DFT results

When AgCd2AlS4 (I-42m) is calculated with DD-r2SCANH, the calculated energy gap is 3.01 eV.
We ran TASK on AgZnVSO3 (P1) and found that its calculated energy gap is 1.67 eV.
When MgTiIrAl (F-43m) is calculated with r2SCAN0, the calculated energy gap is 2.47 eV.
We ran N12-SX on bcc V (initial structure: BCC) and found that its calculated energy gap is 0.00 eV. Experimentally, V (Im-3m) has a band gap of 0 eV (a metal, no gap).